First-principles data

Q: What does HSE06+D3 give for TeSe3O8 (space group Pm)?
A: The average bond length from Te to its 3 closest atoms is 1.903 angstrom.

Task: estimate the r2SCAN+rVV10 result for PdNb2Te6 (space group C2/m).
Answer: average bond length from Te to its 3 closest atoms 2.796 angstrom

Task: estimate the r2SCAN result for Cu2ZrTeS2 (space group C2/m).
Answer: average bond length from Te to its 3 closest atoms 2.712 angstrom and average bond length from S to its 3 closest atoms 2.397 angstrom

Q: What does rVV10 give for TiCr2Te5S (space group Cm)?
A: The average bond length from Te to its 3 closest atoms is 2.756 angstrom and the average bond length from S to its 3 closest atoms is 2.396 angstrom.

Task: estimate the r2SCAN result for Ga2Al2S2Te3Se (space group P1).
Answer: average bond length from Te to its 3 closest atoms 2.652 angstrom

Task: estimate the r2SCAN+D3(BJ) result for Bi5SbTe2S7 (space group Cm).
Answer: average bond length from Te to its 3 closest atoms 2.993 angstrom and average bond length from S to its 3 closest atoms 2.816 angstrom

Task: estimate the r2SCAN+rVV10 result for Bi3GaS3Te2Se (space group Pm).
Answer: average bond length from Te to its 3 closest atoms 3.002 angstrom and average bond length from Se to its 3 closest atoms 2.721 angstrom

Task: estimate the r2SCAN+rVV10 result for Mo2STe2Se (space group Pm).
Answer: average bond length from Te to its 3 closest atoms 2.846 angstrom and average bond length from Se to its 3 closest atoms 2.502 angstrom